GaIn3Te2Se2 (space group P3m1), Cl on the Se site (next to 3 Ga), 1-in-8 replacement; PBE+D4 (remark: doubtful: it includes the strain energy of another functional's geometry); substitution energy: 0.17 eV
WTiC2 (space group R-3m), Cl on the C site, 1-in-26 replacement; r2SCAN meta-GGA; substitution energy: 1.36 eV
Si2N2O (space group Cmc21), Ge substituting for Si, 1 in 12; DFT-LDA (remark: doubtful: it includes the strain energy of another functional's geometry); substitution energy: 3.09 eV
Al3GaZn2O8 (space group R-3m), Cu on the Zn site, 1-in-4 replacement; MACE-MPA-0 (machine-learned potential); substitution energy: 2.51 eV
behierite (BTaO4), Si on the B site, 1-in-6 replacement; MACE-MPA-0+D3(BJ) (machine-learned potential); substitution energy: 0.38 eV
In2AsP (space group P-4m2), Si on the As site, 1-in-8 replacement; GGA-PBE; substitution energy: 1.54 eV
HgCd3Te4 (space group P-43m), Cl on the Te site, 1-in-16 replacement; MACE-MPA-0 (machine-learned potential); substitution energy: -0.39 eV
Ga4As3P (space group P-43m), Te on the P site, 1-in-4 replacement; MS2 (remark: doubtful: it includes the strain energy of another functional's geometry); substitution energy: 1.30 eV
B20 ruthenium monosilicide, Ge on the Si site, 1-in-16 replacement; GGA-PBEsol; substitution energy: 0.87 eV
Al2SrSi2 (space group P-3m1), Ge on the Al site, 1-in-12 replacement; GGA-PBEsol; substitution energy: 0.52 eV
Nb3TaAsP3 (space group Cm), O on the P site (site 3 of 3), 1-in-9 replacement; GGA-PBE; substitution energy: -0.02 eV
BiSb5Te6 (space group P3m1), Si on the Sb site (site 3 of 5), 1-in-15 replacement; PET-OMAD-S+D3(BJ) (machine-learned potential); substitution energy: 0.47 eV
Te5Se (space group C2), Bi substituting for Se, 1 in 6; GGA-PBEsol (remark: doubtful); substitution energy: -0.09 eV
Li3Au (space group Fm-3m), Ni on the Au site, 1-in-8 replacement; GGA-PBE; substitution energy: 2.01 eV
GeSSe (space group P3m1), Sb on the Ge site, 1-in-9 replacement; MS2 (remark: doubtful: it includes the strain energy of another functional's geometry); substitution energy: 0.21 eV
MoW2NbSe8 (space group P-6m2), Br on the Se site (site 3 of 4), 1-in-24 replacement; rev-vdW-DF2 (remark: doubtful: it includes the strain energy of another functional's geometry); substitution energy: 0.88 eV